First-principles data

At the DFT (r2SCAN) level, tetragonal Fe2Mn4V5 (space group I4/mmm, no. 139) shows a maximum on-site magnetic moment of 2.65 μ_B, a saturation magnetisation μ_0M_s of 0.34 T and a spin polarization ratio at the Fermi energy (absolute value) of 15 %.